DFT results

We ran optB88-vdW//rev-vdW-DF2 on the dissociation of Mo(acac)2* into Mo(acac)* and acac* on the Mo(321) surface (acac: acetylacetonate) (remark: the same calculation in rev-vdW-DF2 missed its lab check; an earlier saddle may be higher) and found that its activation barrier from the adsorbed reactant is 0.21 eV.
When the reaction TiCl4 → TiCl3* + Cl* at a full inhibitor layer of (dimethylamino)trimethylsilane (bound by SiMe3(NMe2) → SiC5H14N* + ½ H2; 1.9 per nm²), less one molecule per cell, on clean Ru(0001) (1.57 nm² cell, gas at 10 Pa) is calculated with transition-state theory on optB88-vdW//r²SCAN+rVV10 (remark: not checked against measurements; an unconfirmed saddle; the product can fall back, so it assumes a further step that takes 1 s; with estimated vibrations), the log10 of the net rate per site in s⁻¹, ignoring competing reactions (150 °C) is -3.9, the log10 of the net rate per site in s⁻¹, ignoring competing reactions (250 °C) is -3.0 and the log10 of the net rate per site in s⁻¹, ignoring competing reactions (350 °C) is -2.3.
We ran r2SCAN on an O atom (bonded to 3 In; 3.10 Å from the defect) at an O vacancy holding two H (charge 0; as two H on metals; the missing O was bonded to 3 In; nearest metals In at 1.9 Å, In at 2.2 Å, In at 2.3 Å, Zn at 2.9 Å and Zn at 3.2 Å) in amorphous indium gallium zinc oxide with an atomic ratio of In:Ga:Zn = 4:2:3 (remark: such values missed their lab check; a learned potential made the glass; the sign means little, as η is near 1) and found that its quadrupole coupling C_Q of ¹⁷O is 3.63 MHz and its field-gradient asymmetry η is 0.90.
When an O atom (bonded to 2 In and 1 Ga; 3.03 Å from the defect) at interstitial H (charge +1; as a hydroxyl; nearest metals Zn at 2.3 Å, In at 2.5 Å, In at 2.6 Å, Ga at 2.8 Å and Zn at 3.0 Å) in InGaZnO4 with an amorphous structure is calculated with r2SCAN (remark: such values missed their lab check; a learned potential made the glass), the quadrupole coupling C_Q of ¹⁷O is 4.98 MHz and the field-gradient asymmetry η is 0.42.
When an oxygen–aluminum divacancy (V_O–V_Al) in α-alumina [R-3c] (in its lowest form at each charge) is calculated with HSE06 (remark: the supercell may bias an open shell's anisotropy; not checked against measurements), the change in formation energy at a hydrostatic volume change of -1.5% (charge +1, Fermi level at the valence band top) is 106 meV, the change in formation energy at a hydrostatic volume change of +1.5% (charge +1, Fermi level at the valence band top) is -122 meV, the change in formation energy at -2% biaxial strain in the (001) plane (charge +1, Fermi level at the valence band top) is 178 meV, the change in formation energy at +2% biaxial strain in the (001) plane (charge +1, Fermi level at the valence band top) is -135 meV, the change in formation energy at -1% strain under uniaxial stress along [100] in the most favourable orientation (charge +1, Fermi level at the valence band top) is 12 meV and the change in formation energy at +1% strain under uniaxial stress along [100] in the most favourable orientation (charge +1, Fermi level at the valence band top) is -51 meV.
We ran HSE06 on r²SCAN geometries on an O atom (bonded to 2 Ga and 1 Zn; 3.22 Å from the defect) at an O vacancy holding two H (charge +2; as one H on metal and a hydroxyl; the missing O was bonded to 3 Ga; nearest metals Ga at 1.6 Å, Ga at 2.0 Å, Ga at 2.3 Å, Zn at 3.1 Å and Ga at 3.2 Å) in amorphous Ga-Zn-O with Ga:Zn = 2:1 (remark: such values missed their lab check; a learned potential made the glass) and found that its quadrupole coupling C_Q of ¹⁷O is 5.70 MHz.
We ran transition-state theory on HSE06-D3(BJ)//r²SCAN+rVV10 on the reaction MoCl5 → MoCl4* + Cl* at a full inhibitor layer of acetylacetone (enol) (bound by Hacac + OH* → C5H7O2* + H2O; 2.8 per nm²) on wurtzite CoO(0001) with 5.7 bridging OH per nm² (a model of cobalt's native oxide) (1.40 nm² cell, gas at 10 Pa) (remark: not checked against measurements; a higher saddle may lie on the way; from a constrained structure, not a true saddle; its electronic state is in doubt; with estimated vibrations) and found that its Arrhenius activation energy of the reaction from the adsorbed state (400 °C) is 1.50 eV, its log10 of the rate constant of the reaction from the adsorbed state in s⁻¹ (400 °C) is 2.0 and its log10 of the forward rate per site in s⁻¹, ignoring the reverse reaction (400 °C) is 2.0.
When the coincidence interface of Rh(111) with TiN(001) (matched at 16:11 surface cells, rotated by 4.3°, TiN strained by 2.4% and -0.8%) is calculated with RPBE (remark: not checked against measurements; an idealized interface), the work of cleaving inside the Rh, leaving its interfacial layer attached is 3.06 J/m².